* a-Hf22Al6.2Zr6.2O65.6: r2SCAN+rVV10 (remark: a learned potential made the glass) ion-clamped dielectric constant 4.29, relative permittivity εr (static) 18.8
* amorphous Y72Al15Hf13 oxide: r2SCAN+rVV10 (remark: a learned potential made the glass) ion-clamped dielectric constant 3.84, relative permittivity εr (static) 18.1